DFT results

Task: estimate the DFT (r2SCAN) result for a (001)-oriented Co2NiCu2 surface [Immm] (t_film = 6.2 Å).
Answer: magnetic moment per atom 0.9 μB per atom